{"compound": "BaMg3Al", "space_group": "P2_1/m", "method": "r2SCAN", "imaginary part of the dielectric constant due to interband transitions at 3 eV": 8.9, "imaginary part of the dielectric constant due to interband transitions at 5 eV": 2.1}
{"compound": "LaY2Mg6", "space_group": "P6/mmm", "method": "r2SCAN", "imaginary part of the dielectric constant due to interband transitions at 3 eV": 6.6, "imaginary part of the dielectric constant due to interband transitions at 5 eV": 4.7}
{"compound": "Pd5GaAl2", "space_group": "Pbam", "method": "r2SCAN", "imaginary part of the dielectric constant due to interband transitions at 0.5 eV": 55, "imaginary part of the dielectric constant due to interband transitions at 0.75 eV": 66, "imaginary part of the dielectric constant due to interband transitions at 1 eV": 56, "imaginary part of the dielectric constant due to interband transitions at 1.25 eV": 34, "imaginary part of the dielectric constant due to interband transitions at 1.5 eV": 25, "imaginary part of the dielectric constant due to interband transitions at 2 eV": 17}
{"compound": "SrCa2Ag2Ge2", "space_group": "R-3m", "method": "r2SCAN", "imaginary part of the dielectric constant due to interband transitions at 3 eV": 13, "imaginary part of the dielectric constant due to interband transitions at 5 eV": 5.4}